Computed values

| crystal | symmetry | experiment | method | result |
|---|---|---|---|---|
| Ba2Nb5O9 | P4/mmm | - | DFT (r2SCAN) | width of the hyperbolic energy window 0.45 eV; metric chroma (C*) 14; CIELAB L* 64; colour coordinate a* -1; yellowness (b*) 14; minimum plasma energy over polarizations 1.25 eV |
| Ba2ZnTeO6 | R-3m | - | DFT (r2SCAN) | mass per unit volume 6.63 g/cm3; decomposition energy ΔE_d (compound minus competing phases) -41 meV atom⁻¹; atomisation energy per atom 4.69 eV per atom |
| h-LiBH4 | - | LiBH4 (Pnma): density 0.67 g/cm³ | DFT (r2SCAN) | mass per unit volume 0.66 g/cm3; decomposition energy ΔE_d (compound minus competing phases) 35 meV atom⁻¹; atomisation energy per atom 3.19 eV per atom |
| CsLiBaH4 | I4mm | - | DFT (r2SCAN) | formation energy from the elements -0.47 eV per atom |